Computed values

Task: estimate the DFT (PBEsol) result for Ru6Al5Si (Cmmm).
Answer: average DOS within approximately ±0.4 eV of the Fermi level 0.659 states/eV per atom

Task: estimate the rev-vdW-DF2 result for ordered Hf0.5Zr0.5CuGa (No. 187) (ordered P-6m2 structure with 50% unlike-atom pairs).
Answer: average DOS within approximately ±0.4 eV of the Fermi level 0.658 states/eV per atom

Task: estimate the r2SCAN meta-GGA result for In4Au3ZnMg2Sr2 (No. 8).
Answer: average DOS within approximately ±0.4 eV of the Fermi level 0.350 states/eV per atom

Q: What does DFT (PBEsol) give for VWMoMn (P4/nmm)?
A: The average DOS within approximately ±0.4 eV of the Fermi level is 0.619 states/eV per atom and the energy per atom referenced to the F-43m atomic arrangement is 2.668 meV/atom.